Computed values

At the GGA-PBEsol level, N on Ge's site next to Sb on Ge's site in diamond-cubic Ge (space group Fd-3m) (at the measured lattice, charge 0, C3v symmetry) shows a mean distance from N to 3 Ge neighbours (for the defect's N, 64-site cell, one k-point) of 1.956 Å.